First-principles data

| compound | system | functional | remark | result |
|---|---|---|---|---|
| amorphous Ga-Zn oxide (Ga:Zn = 1:1) | O atom (bonded to 2 Ga and 1 Zn; 2.97 Å from the defect) at an O vacancy holding two H (charge 0; as two H on metals; the missing O was bonded to 2 Ga and 1 Zn; nearest metals Ga at 1.7 Å, Ga at 2.9 Å, Ga at 3.1 Å, Zn at 3.6 Å and Ga at 3.7 Å) | HSE06 on r2SCAN geometries | such values missed their lab check; a learned potential made the glass; includes a lasting rearrangement of the glass | quadrupole coupling C_Q of ¹⁷O 5.30 MHz |
| amorphous InZnO_x (In/Zn = 1/1) | O atom (bonded to 3 In and 1 Zn; 3.37 Å from the defect) at interstitial H (charge -1; as a hydroxyl; nearest metals In at 2.6 Å, In at 2.7 Å, In at 3.2 Å, In at 3.2 Å and In at 3.4 Å) | r2SCAN | such values missed their lab check; a learned potential made the glass; it may ionize in a larger cell; metals trap two of the electrons, and in HSE06 such forms are almost never as stable as charge +1 | quadrupole coupling C_Q of ¹⁷O -2.60 MHz; field-gradient asymmetry η 0.44 |
| In-Ga-Zn oxide (amorphous, 3:2:1 metal atomic ratio) | O atom (bonded to 1 In, 1 Ga and 1 Zn; to 1 In, 1 Ga and 2 Zn without the defect; 2.80 Å from the defect) at an O vacancy (charge 0; the missing O was bonded to 1 In, 2 Ga and 1 Zn; nearest metals In at 1.6 Å, Ga at 1.6 Å, Ga at 2.7 Å, Zn at 3.1 Å and Ga at 3.2 Å) | r2SCAN | such values missed their lab check; a learned potential made the glass; the structure isn't a minimum in HSE06 | quadrupole coupling C_Q of ¹⁷O 4.99 MHz; field-gradient asymmetry η 0.18 |
| amorphous InZnO_x (In/Zn = 2/1) | O atom (bonded to 2 In and 2 Zn at 2.01 to 2.38 Å), non-defective cell, melt-quench realization 7 | HSE06 on r2SCAN geometries | such values missed their lab check; a learned potential made the glass | quadrupole coupling C_Q of ¹⁷O 3.28 MHz |
| In-Ga-Zn oxide (amorphous, 2:3:1 metal atomic ratio) | O atom (bonded to 2 Ga and 1 Zn; 3.88 Å from the defect) at interstitial H (charge -1; as a hydroxyl; nearest metals Ga at 2.3 Å, In at 2.7 Å, In at 2.8 Å, In at 3.1 Å and Ga at 3.2 Å) | HSE06 on r2SCAN geometries | such values missed their lab check; a learned potential made the glass; it may ionize in a larger cell; metals trap two of the electrons, and in HSE06 such forms are almost never as stable as charge +1 | quadrupole coupling C_Q of ¹⁷O 5.48 MHz |
| amorphous InGaO_x (In/Ga = 1/2) | O atom (bonded to 1 In and 2 Ga at 1.81 to 2.21 Å), non-defective cell, melt-quench realization 6 | HSE06 on r2SCAN geometries | such values missed their lab check; a learned potential made the glass | quadrupole coupling C_Q of ¹⁷O 5.60 MHz |
| In-Ga-Zn oxide (amorphous, 1:1:4 metal atomic ratio) | O atom (bonded to 1 In, 1 Ga and 2 Zn at 1.84 to 2.19 Å), non-defective cell, melt-quench realization 5 | r2SCAN | such values missed their lab check; a learned potential made the glass | quadrupole coupling C_Q of ¹⁷O 1.53 MHz; field-gradient asymmetry η 0.65 |
| amorphous In-Ga-Zn oxide (In:Ga:Zn = 1:4:1) | O atom (bonded to 2 In and 2 Ga; 2.94 Å from the defect) at an O vacancy (charge 0; the missing O was bonded to 2 Ga and 1 Zn; nearest metals Ga at 1.5 Å, Ga at 1.6 Å, Zn at 2.2 Å, Zn at 3.6 Å and Zn at 3.6 Å) | HSE06 on r2SCAN geometries | such values missed their lab check; a learned potential made the glass | quadrupole coupling C_Q of ¹⁷O 4.98 MHz |